Relaxed structures from a DFT study of interstitial O near the interface of orthorhombic Hf0.5Zr0.5O2(100) on amorphous SiO2

They can include metastable forms and reference structures, such as a clean host or a free molecule. Learned potentials proposed many of the starting structures, and made any amorphous part.

A periodic cell (Hf25O175Si37Zr25), relaxed in r2SCAN:
262
Lattice="11.3069 0 0 0.0483 11.343 0 0 0 25.8547" pbc="T T T"
O 9.711 8.002 0.026
O 2.834 6.043 0.069
O 11.335 10.215 0.124
O 6.786 1.1 0.193
O 4.693 7.827 0.191
O 9.369 1.901 0.293
O 0.37 6.775 0.281
O 7.18 8.797 0.288
O 4.9 4.207 0.445
O 2.605 11.132 0.614
Zr 2.444 1.89 0.95
Zr 9.125 4.142 0.964
Hf 1.089 4.98 0.967
Zr 0.052 8.553 1.247
Zr 4.614 5.97 1.252
Hf 3.65 9.521 1.331
Zr 6.902 10.731 1.298
Hf 10.582 0.586 1.382
Hf 5.922 2.83 1.373
Hf 8.241 7.425 1.409
O 8.867 10.722 1.704
O 4.288 1.651 1.838
O 6.559 6.269 1.846
O 10.932 3.729 1.857
O 1.974 8.45 1.867
O 7.708 3.357 2.437
O 0.984 1.117 2.505
O 2.03 3.458 2.479
O 5.39 10.146 2.479
O 3.217 5.625 2.623
O 8.884 5.65 2.601
O 9.924 7.95 2.585
O 4.24 7.945 2.743
O 11.097 10.245 2.718
O 6.547 1.056 2.758
O 0.712 6.214 2.925
O 7.524 8.715 2.994
O 9.828 1.622 3.098
O 5.32 4.03 3.06
O 3.088 10.704 3.129
Zr 0.277 2.867 3.64
Zr 4.689 0.59 3.687
Zr 7.064 5.145 3.665
Zr 2.467 7.365 3.66
Zr 9.318 9.736 3.732
Hf 8.019 1.849 4.02
Hf 3.451 4.11 4.016
Hf 10.32 6.338 4.034
Hf 5.717 8.627 4.03
Hf 1.286 10.928 4.026
O 3.514 2.022 4.486
O 10.355 4.275 4.525
O 5.871 6.567 4.511
O 1.283 8.822 4.511
O 8.125 11.133 4.539
O 0.536 1.317 5.072
O 7.338 3.593 5.075
O 2.794 5.839 5.119
O 9.607 8.131 5.08
O 5.106 10.38 5.084
O 8.502 5.867 5.247
O 6.199 1.337 5.337
O 1.706 3.59 5.259
O 3.982 8.114 5.314
O 10.761 10.418 5.296
O 4.71 4.283 5.738
O 0.223 6.552 5.726
O 7.007 8.851 5.722
O 9.203 2.045 5.776
O 2.498 11.115 5.765
Zr 2.339 1.842 6.324
Zr 9.137 4.12 6.321
Zr 4.611 6.372 6.319
Zr 0.112 8.663 6.297
Zr 6.891 10.939 6.322
Hf 10.402 0.666 6.644
Hf 8.165 7.456 6.623
Hf 5.89 2.921 6.683
Hf 1.392 5.164 6.677
Hf 3.69 9.717 6.651
O 6.466 6.265 7.137
O 4.178 1.768 7.211
O 10.984 4.004 7.185
O 1.961 8.589 7.154
O 8.719 10.862 7.196
O 0.859 1.163 7.633
O 7.656 3.47 7.745
O 3.171 5.692 7.714
O 9.932 7.986 7.67
O 5.45 10.268 7.7
O 8.817 5.723 7.873
O 4.312 8.016 7.904
O 11.073 10.249 7.856
O 6.572 1.193 7.996
O 2.028 3.425 7.968
O 5.268 3.99 8.445
O 0.781 6.294 8.366
O 7.553 8.587 8.366
O 3.104 10.849 8.414
O 9.798 1.786 8.45
Zr 6.975 5.26 8.947
Zr 2.536 7.469 8.913
Zr 9.253 9.772 8.92
Zr 4.788 0.678 8.998
Zr 0.211 2.922 8.986
Hf 10.245 6.461 9.215
Hf 1.253 10.86 9.175
Hf 5.735 8.743 9.325
Hf 7.967 1.968 9.381
Hf 3.455 4.077 9.382
O 5.723 6.645 9.713
O 1.234 8.8 9.677
O 10.335 4.394 9.849
O 3.565 2.007 10.02
O 8.318 11.314 10
O 0.669 1.249 10.134
O 2.756 5.862 10.289
O 9.639 8.194 10.269
O 5.185 10.501 10.297
O 7.33 3.741 10.442
O 8.441 6.019 10.437
O 10.747 10.421 10.396
O 3.922 8.246 10.58
O 6.219 1.494 10.657
O 1.633 3.582 10.663
O 7.054 8.989 10.979
O 4.691 4.338 11.08
O 0.037 6.587 11.051
O 9.194 2.245 11.177
O 2.283 10.866 11.155
Zr 2.213 1.583 11.549
Zr 9.069 4.322 11.532
Zr 4.482 6.448 11.486
Zr 0.174 8.71 11.486
Hf 10.023 0.448 11.701
Zr 6.775 10.999 11.721
Hf 1.261 5.303 11.889
Hf 8.273 7.602 11.874
Hf 5.93 3.083 12.141
O 6.417 6.428 12.187
O 1.871 8.265 12.324
Hf 3.392 9.552 12.351
O 10.895 4.029 12.544
O 0.305 1.512 12.625
O 8.5 11.148 12.635
O 3.038 5.84 12.875
O 9.925 8.226 12.921
O 3.503 1 13.001
O 8.807 5.849 13.037
O 11.01 10.373 12.987
O 5.213 10.417 13.139
O 6.116 1.306 13.171
O 4.645 7.793 13.22
O 1.912 3.302 13.312
O 7.469 3.852 13.26
Si 0.298 2.897 13.435
O 4.55 3.445 13.603
Si 6.138 7.291 13.605
O 7.326 8.336 13.569
Si 4.83 0.534 13.825
O 0.824 5.887 13.813
Si 10.37 9.32 14.061
Si 7.829 5.194 14.182
O 2.737 9.896 14.215
Si 3.184 3.533 14.422
Si 2.304 6.152 14.365
O 6.507 6.069 14.649
O 11.005 2.665 14.866
O 0.34 8.745 14.853
O 2.911 4.91 15.216
O 2.572 7.47 15.232
Si 1.91 8.955 15.218
O 9.236 9.635 15.17
O 4.797 0.699 15.45
O 2.883 2.365 15.508
O 8.696 4.994 15.525
O 0.356 0.258 15.981
Si 11.049 1.73 16.184
Si 4.128 1.857 16.403
O 9.533 7.363 16.458
O 9.501 1.542 16.605
O 5.075 3.186 16.56
Si 9.433 5.778 16.75
Si 9.235 8.953 16.658
O 1.82 9.56 16.739
O 10.828 5.003 17.038
Si 0.569 10.488 17.18
O 0.556 2.598 17.275
O 7.519 3.089 17.328
O 10.48 9.667 17.435
O 7.811 9.156 17.459
Si 6.067 3.615 17.766
O 3.707 1.426 17.912
Si 8.707 2.162 17.865
Si 11.114 3.782 18.082
O 6.139 5.193 18.151
O 8.684 5.592 18.156
O 0.872 11.335 18.529
O 8.075 0.947 18.702
O 9.765 3.083 18.69
Si 7.086 8.926 18.924
Si 7.373 5.827 19.034
O 5.592 2.797 19.076
O 5.466 9.06 19.188
O 0.749 4.271 19.268
O 7.339 7.397 19.34
Si 4.289 1.89 19.374
O 1.244 6.875 19.611
O 7.773 9.979 19.942
Si 8.447 0.076 20.008
Si 0.323 10.953 20.005
O 0.57 9.375 20.107
O 10.069 11.233 20.105
O 4.763 0.582 20.169
Si 1.131 5.411 20.31
O 3.323 2.709 20.401
O 7.489 5.054 20.442
O 3.075 8.656 20.392
Si 1.531 8.181 20.539
Si 4.674 8.788 20.602
O 2.576 5.122 20.953
O 0.981 0.463 21.16
O 5.063 4.473 21.211
O 7.998 0.918 21.285
Si 3.565 3.96 21.44
O 5.217 7.458 21.357
O 0.052 5.462 21.529
Si 4.687 0.178 21.741
Si 6.579 4.641 21.71
O 4.998 9.938 21.699
O 1.037 7.8 22.035
O 7.148 3.257 22.289
O 3.264 0.493 22.367
Si 7.238 1.663 22.464
Si 1.684 0.692 22.588
O 5.776 0.996 22.61
Si 0.385 6.489 22.745
O 6.552 5.809 22.845
Si 5.478 7.025 22.893
O 3.409 3.699 23.036
O 1.404 2.184 23.158
O 4.102 6.571 23.609
O 1.575 5.895 23.677
O 10.394 6.721 23.671
O 1.258 10.966 23.692
O 8.123 1.431 23.804
O 6.068 8.254 23.792
Si 2.525 2.882 24.133
O 2.068 8.242 24.419
Si 2.732 6.719 24.458
O 3.374 1.805 24.969
Si 7.982 1.927 25.309
Si 10.195 6.454 25.274
Si 5.786 8.759 25.288
O 2.466 9.351 25.255
Si 1.394 10.895 25.31
O 1.864 3.606 25.496
O 10.683 4.803 25.541
O 7.473 3.429 25.653
O 5.247 10.227 25.716
O 0.714 1.108 25.789
O 8.646 5.921 25.833

A periodic cell (Hf25O175Si37Zr25, charge -1, net moment 1 μB), relaxed in r2SCAN:
262
Lattice="11.3069 0 0 0.0483 11.343 0 0 0 25.8547" pbc="T T T"
O 6.493 1.188 0.136
O 9.712 7.988 0.056
O 11.274 10.235 0.083
O 2.889 6.011 0.165
O 4.931 7.644 0.226
O 0.373 6.776 0.327
O 7.242 8.784 0.333
O 9.368 1.97 0.434
O 4.914 4.161 0.388
O 2.512 10.94 0.387
Zr 9.115 4.095 0.934
Zr 2.454 1.843 0.965
Hf 1.106 4.975 0.967
Hf 3.613 9.318 1.086
Zr 6.883 10.788 1.131
Zr 11.34 8.579 1.235
Hf 5.969 2.827 1.332
Zr 4.657 5.853 1.319
Hf 10.495 0.584 1.437
Hf 8.258 7.389 1.442
O 4.268 1.641 1.807
O 10.947 3.724 1.865
O 6.611 6.192 1.874
O 1.92 8.457 1.904
O 8.806 10.736 1.851
O 5.396 10.086 2.367
O 0.964 1.081 2.462
O 2.053 3.405 2.465
O 7.713 3.354 2.482
O 8.918 5.623 2.618
O 9.954 7.929 2.602
O 6.546 1.04 2.721
O 3.199 5.59 2.672
O 4.209 7.913 2.678
O 11.072 10.223 2.723
O 5.299 4.076 3.025
O 0.725 6.161 2.956
O 3.062 10.723 3.038
O 9.832 1.612 3.144
O 7.55 8.579 3.074
Zr 4.665 0.522 3.589
Zr 0.279 2.854 3.623
Zr 2.462 7.338 3.639
Zr 7.087 5.133 3.668
Zr 9.291 9.695 3.753
Hf 7.985 1.827 4.025
Hf 3.459 4.078 4.024
Hf 10.33 6.31 4.033
Hf 5.695 8.611 3.958
Hf 1.298 10.887 3.988
O 3.534 1.979 4.474
O 10.364 4.247 4.545
O 5.84 6.545 4.501
O 1.278 8.801 4.522
O 8.12 11.112 4.56
O 0.548 1.28 5.048
O 5.103 10.355 5.034
O 7.327 3.569 5.094
O 2.79 5.819 5.145
O 9.609 8.094 5.102
O 6.21 1.314 5.338
O 1.71 3.559 5.258
O 8.497 5.841 5.253
O 3.969 8.1 5.278
O 10.745 10.389 5.299
O 4.71 4.257 5.743
O 0.221 6.528 5.746
O 6.984 8.827 5.721
O 2.499 11.079 5.741
O 9.2 2.027 5.785
Zr 2.347 1.804 6.292
Zr 9.14 4.095 6.317
Zr 4.611 6.361 6.289
Zr 0.112 8.639 6.29
Zr 6.886 10.908 6.299
Hf 10.404 0.642 6.621
Hf 8.156 7.441 6.611
Hf 3.693 9.691 6.62
Hf 5.895 2.893 6.674
Hf 1.403 5.141 6.674
O 6.463 6.239 7.135
O 4.176 1.745 7.205
O 10.986 3.986 7.192
O 1.967 8.568 7.153
O 8.714 10.847 7.199
O 0.857 1.145 7.622
O 3.181 5.669 7.724
O 9.925 7.972 7.677
O 5.436 10.252 7.683
O 7.658 3.449 7.754
O 8.817 5.705 7.872
O 4.318 7.996 7.886
O 11.075 10.23 7.851
O 6.567 1.174 8.002
O 2.031 3.403 7.967
O 0.787 6.279 8.371
O 7.548 8.575 8.365
O 3.099 10.832 8.4
O 9.799 1.765 8.455
O 5.271 3.964 8.451
Zr 6.972 5.243 8.934
Zr 2.54 7.452 8.897
Zr 9.253 9.761 8.906
Zr 4.778 0.662 8.981
Zr 0.209 2.905 8.971
Hf 10.243 6.449 9.201
Hf 1.252 10.849 9.161
Hf 5.732 8.73 9.309
Hf 7.964 1.954 9.372
Hf 3.455 4.068 9.366
O 5.721 6.632 9.711
O 1.241 8.789 9.674
O 10.338 4.381 9.846
O 3.561 1.992 10.016
O 8.316 11.301 10.003
O 0.666 1.233 10.138
O 2.757 5.85 10.291
O 9.639 8.183 10.267
O 5.189 10.487 10.285
O 7.328 3.73 10.447
O 8.439 6.01 10.427
O 10.745 10.409 10.386
O 3.921 8.234 10.576
O 6.219 1.484 10.662
O 1.629 3.571 10.659
O 0.036 6.576 11.047
O 7.049 8.977 10.977
O 4.688 4.324 11.083
O 9.194 2.237 11.175
O 2.291 10.858 11.151
Zr 2.21 1.58 11.538
Zr 9.075 4.312 11.518
Zr 4.487 6.433 11.478
Zr 0.174 8.698 11.47
Hf 10.026 0.443 11.688
Zr 6.78 10.99 11.708
Hf 1.265 5.295 11.879
Hf 8.274 7.593 11.859
Hf 5.936 3.074 12.134
O 6.422 6.414 12.185
O 1.867 8.257 12.325
Hf 3.392 9.538 12.331
O 10.896 4.025 12.545
O 0.297 1.511 12.642
O 8.506 11.14 12.628
O 3.037 5.839 12.872
O 9.924 8.224 12.914
O 3.503 1.012 12.996
O 8.813 5.845 13.022
O 11.022 10.369 12.969
O 5.205 10.413 13.125
O 6.12 1.298 13.174
O 4.65 7.78 13.218
O 1.922 3.305 13.299
O 7.478 3.843 13.264
Si 0.307 2.902 13.439
O 4.561 3.445 13.61
Si 6.143 7.281 13.598
O 7.33 8.327 13.565
Si 4.826 0.529 13.812
O 0.822 5.884 13.808
Si 10.371 9.326 14.04
Si 7.841 5.191 14.169
O 2.739 9.894 14.203
Si 3.188 3.534 14.414
Si 2.3 6.152 14.357
O 6.519 6.062 14.647
O 11.063 2.719 14.899
O 0.333 8.756 14.851
O 9.237 9.663 15.146
O 2.911 4.91 15.211
O 2.559 7.471 15.231
Si 1.905 8.961 15.206
O 4.782 0.686 15.441
O 2.872 2.367 15.501
O 8.728 5.012 15.505
O 0.39 0.321 16.001
Si 11.086 1.793 16.222
Si 4.116 1.846 16.391
O 5.065 3.173 16.54
O 9.525 7.4 16.458
O 9.531 1.593 16.621
Si 9.231 8.995 16.637
Si 9.433 5.811 16.736
O 1.815 9.579 16.726
O 10.83 5.055 17.068
Si 0.577 10.522 17.172
O 0.559 2.663 17.34
O 7.508 3.102 17.312
O 7.799 9.214 17.419
O 10.475 9.716 17.413
Si 6.05 3.615 17.744
O 3.7 1.416 17.903
Si 8.704 2.196 17.868
Si 11.091 3.846 18.134
O 6.104 5.198 18.111
O 8.65 5.607 18.118
O 0.837 0.015 18.527
O 8.073 0.975 18.699
O 9.736 3.132 18.709
Si 7.078 8.969 18.886
Si 7.333 5.856 18.982
O 5.576 2.799 19.055
O 5.466 9.116 19.191
O 7.303 7.428 19.254
Si 4.28 1.884 19.367
O 0.658 4.365 19.36
O 1.288 6.936 19.708
O 7.81 9.983 19.907
Si 8.447 0.096 20.002
Si 0.322 10.979 19.997
O 0.557 9.4 20.09
O 10.075 11.29 20.094
O 4.766 0.585 20.168
O 3.303 2.692 20.394
O 7.454 5.126 20.403
Si 1.147 5.473 20.396
O 3.095 8.766 20.434
Si 1.559 8.268 20.598
Si 4.706 8.834 20.625
O 2.604 5.119 20.956
O 0.99 0.459 21.166
O 5.053 4.441 21.175
O 7.962 0.89 21.289
Si 3.564 3.938 21.441
O 5.22 7.481 21.354
Si 4.718 0.2 21.75
Si 6.563 4.659 21.665
O 0.16 5.573 21.677
O 5.091 9.97 21.717
O 1.08 7.975 22.121
O 7.191 3.284 22.165
O 3.274 0.448 22.362
Si 7.242 1.711 22.451
Si 1.706 0.669 22.587
O 5.758 1.084 22.605
O 6.5 5.781 22.83
Si 0.459 6.655 22.859
Si 5.478 7.039 22.901
O 3.395 3.683 23.036
O 1.409 2.152 23.165
O 4.091 6.711 23.644
O 10.412 6.805 23.714
O 1.271 10.922 23.692
O 8.132 1.566 23.768
O 6.215 8.204 23.767
O 1.632 6.224 23.863
Si 2.527 2.864 24.146
Si 2.839 6.964 24.684
O 3.329 1.742 24.964
O 2.662 8.492 25.178
Si 10.201 6.448 25.301
Si 5.907 8.651 25.274
Si 1.193 11.085 25.286
Si 8.004 1.656 25.372
O 8.472 11.242 25.438
O 1.891 3.592 25.502
O 10.706 4.803 25.532
O 5.231 10.088 25.589
O 7.518 3.287 25.708
O 0.617 1.207 25.789
O 8.648 5.904 25.826

A periodic cell (Hf25O175Si37Zr25, charge -2), relaxed in r2SCAN:
262
Lattice="11.3069 0 0 0.0483 11.343 0 0 0 25.8547" pbc="T T T"
O 2.955 6.019 0.117
O 6.645 1.241 0.187
O 5.045 7.675 0.246
O 1.641 10.146 0.199
O 9.278 1.917 0.275
O 0.436 6.866 0.313
O 7.338 8.922 0.292
O 5.036 4.287 0.359
Zr 9.169 4.173 0.934
Hf 3.481 9.366 0.923
Zr 2.449 1.824 1.026
Hf 1.216 5.056 1.048
Zr 0.075 8.801 1.039
Zr 6.783 10.805 1.233
O 3.566 0.133 1.322
Hf 5.925 2.946 1.416
Zr 4.704 5.948 1.36
Hf 8.327 7.465 1.392
Hf 10.414 0.704 1.493
O 10.896 3.598 1.809
O 1.91 8.306 1.82
O 8.687 10.867 1.845
O 6.7 6.277 1.855
O 4.122 2.356 2.205
O 7.699 3.369 2.435
O 5.394 10.007 2.405
O 0.973 1.055 2.53
O 1.883 3.427 2.509
O 3.1 5.516 2.549
O 10.015 7.993 2.51
O 8.982 5.653 2.578
O 4.22 7.837 2.649
O 11.012 10.281 2.619
O 6.34 1.074 2.721
O 0.691 6.075 2.943
O 5.361 4.341 3.003
O 7.556 8.601 3.051
O 9.747 1.639 3.184
Zr 4.34 0.416 3.3
O 2.906 10.333 3.347
Zr 7.143 5.228 3.647
Zr 2.437 7.351 3.581
Zr 0.209 2.879 3.664
Zr 9.244 9.716 3.696
Hf 3.472 3.908 3.848
Hf 7.869 1.827 4.036
Hf 10.34 6.383 4.005
Hf 5.65 8.637 3.972
Hf 1.161 10.862 4.05
O 3.393 1.808 4.513
O 10.33 4.292 4.535
O 5.871 6.59 4.518
O 1.078 8.692 4.463
O 8.054 11.117 4.534
O 5.031 10.439 5.011
O 0.448 1.316 5.094
O 7.299 3.627 5.053
O 2.768 5.815 5.07
O 9.544 8.128 5.071
O 1.713 3.547 5.241
O 8.495 5.881 5.233
O 3.931 8.112 5.247
O 10.675 10.405 5.273
O 6.275 1.378 5.423
O 4.644 4.203 5.667
O 6.919 8.853 5.712
O 9.137 2.052 5.774
O 0.154 6.51 5.764
O 2.301 11.031 5.857
Zr 4.551 6.327 6.208
Zr 2.293 1.79 6.304
Zr 9.104 4.115 6.29
Zr 0.056 8.631 6.276
Zr 6.812 10.937 6.279
Hf 10.338 0.668 6.618
Hf 1.386 5.129 6.61
Hf 8.091 7.457 6.58
Hf 3.644 9.708 6.578
Hf 5.846 2.921 6.671
O 6.408 6.224 7.113
O 1.922 8.536 7.112
O 4.133 1.753 7.215
O 10.952 3.971 7.168
O 8.652 10.862 7.194
O 0.785 1.159 7.654
O 7.613 3.463 7.745
O 3.141 5.666 7.684
O 9.861 7.979 7.652
O 5.381 10.264 7.675
O 11.022 10.234 7.831
O 8.773 5.714 7.85
O 4.27 8.006 7.862
O 6.509 1.183 8.045
O 1.989 3.407 7.966
O 0.749 6.272 8.353
O 7.493 8.575 8.355
O 3.053 10.832 8.413
O 9.741 1.779 8.454
O 5.221 3.988 8.451
Zr 6.93 5.257 8.908
Zr 2.493 7.45 8.85
Zr 9.196 9.77 8.881
Zr 4.72 0.662 8.978
Zr 0.166 2.912 8.955
Hf 1.195 10.866 9.137
Hf 10.207 6.453 9.167
Hf 5.674 8.739 9.284
Hf 7.909 1.966 9.363
Hf 3.408 4.074 9.352
O 1.205 8.796 9.649
O 5.676 6.642 9.703
O 10.29 4.39 9.83
O 3.515 2.001 10.022
O 8.282 11.312 10.012
O 0.615 1.24 10.147
O 9.602 8.186 10.244
O 2.722 5.856 10.272
O 5.149 10.489 10.287
O 7.279 3.739 10.439
O 8.397 6.018 10.408
O 10.701 10.413 10.366
O 3.88 8.239 10.574
O 6.178 1.488 10.689
O 1.582 3.581 10.662
O 11.305 6.582 11.026
O 7.013 8.983 10.965
O 4.641 4.322 11.089
O 9.152 2.249 11.174
O 2.248 10.864 11.152
Zr 0.136 8.704 11.435
Zr 2.164 1.584 11.533
Zr 9.034 4.319 11.494
Zr 4.453 6.434 11.462
Hf 9.978 0.451 11.666
Zr 6.74 10.991 11.707
Hf 8.236 7.598 11.83
Hf 1.225 5.307 11.861
Hf 5.894 3.072 12.129
O 6.39 6.408 12.175
O 1.819 8.263 12.319
Hf 3.349 9.535 12.303
O 10.858 4.038 12.534
O 0.249 1.518 12.641
O 8.468 11.151 12.631
O 2.994 5.847 12.862
O 9.892 8.222 12.89
O 10.982 10.373 12.949
O 3.455 1.032 13.006
O 8.783 5.848 13.006
O 5.151 10.414 13.114
O 6.071 1.3 13.199
O 4.619 7.768 13.217
O 1.884 3.306 13.311
O 7.444 3.839 13.251
Si 0.265 2.913 13.427
O 7.297 8.329 13.549
O 4.534 3.461 13.627
Si 6.116 7.276 13.585
Si 4.773 0.524 13.812
O 0.781 5.891 13.803
Si 10.337 9.324 14.012
Si 7.818 5.184 14.148
O 2.706 9.897 14.195
Si 2.26 6.161 14.345
Si 3.156 3.544 14.415
O 6.51 6.065 14.644
O 0.294 8.772 14.847
O 11.014 2.727 14.887
O 9.199 9.633 15.127
O 2.875 4.924 15.207
O 2.513 7.478 15.23
Si 1.869 8.972 15.197
O 4.714 0.649 15.45
O 2.862 2.393 15.527
O 8.716 4.967 15.477
O 0.36 0.311 15.954
Si 11.089 1.794 16.199
Si 4.081 1.815 16.41
O 9.521 7.355 16.435
O 5.105 3.077 16.601
Si 9.211 8.946 16.605
O 9.555 1.588 16.663
Si 9.432 5.763 16.7
O 1.771 9.592 16.725
O 10.841 5.038 17.051
Si 0.513 10.525 17.143
O 0.602 2.663 17.292
O 7.782 9.132 17.401
O 10.432 9.689 17.397
O 7.54 2.998 17.464
Si 6.06 3.478 17.839
O 3.622 1.4 17.923
Si 8.797 2.149 17.967
Si 11.166 3.843 18.115
O 8.636 5.529 18.068
O 6.089 5.063 18.2
O 0.679 0.081 18.481
O 8.272 0.895 18.821
O 9.84 3.12 18.754
Si 7.133 8.871 18.89
Si 7.356 5.746 18.986
O 5.572 2.617 19.121
O 7.31 7.32 19.241
O 5.548 9.089 19.249
O 0.792 4.376 19.294
Si 4.201 1.801 19.408
O 1.4 6.935 19.691
O 7.951 9.832 19.894
O 0.805 9.46 20.026
Si 0.392 11.002 20.007
Si 8.588 11.295 20.1
O 4.521 0.448 20.207
O 7.553 4.998 20.393
Si 1.266 5.463 20.365
O 10.15 11.146 20.359
O 3.319 2.68 20.46
O 3.232 8.666 20.525
Si 1.673 8.255 20.599
Si 4.832 8.781 20.7
O 2.718 5.118 20.957
O 1.114 0.587 21.064
O 5.157 4.361 21.243
O 7.888 0.665 21.366
O 5.403 7.438 21.394
Si 3.64 3.922 21.497
O 0.251 5.549 21.624
Si 6.687 4.558 21.684
Si 4.616 0.123 21.803
O 5.178 9.943 21.782
O 1.081 7.983 22.081
O 7.309 3.162 22.171
O 3.196 0.236 22.524
O 5.641 1.132 22.544
Si 7.191 1.588 22.46
Si 1.652 0.692 22.584
O 6.712 5.708 22.817
Si 0.543 6.626 22.821
Si 5.66 6.943 22.93
O 3.46 3.656 23.083
O 1.463 2.176 23.188
O 4.288 6.488 23.62
O 0.887 11.025 23.566
O 10.51 6.762 23.688
O 8.01 1.361 23.831
O 1.768 6.192 23.754
O 6.33 8.141 23.798
Si 2.575 2.862 24.211
Si 3.005 6.872 24.582
O 2.962 8.43 24.927
O 3.345 1.705 25.02
Si 0.675 11.083 25.16
Si 7.893 1.99 25.298
Si 10.303 6.49 25.299
Si 5.976 8.684 25.271
O 1.949 3.615 25.54
O 5.285 10.12 25.535
O 7.517 3.528 25.577
O 10.784 4.855 25.584
O 0.644 1.208 25.847
O 8.736 5.973 25.813
O 9.782 8.055 25.806
O 10.573 10.53 25.762
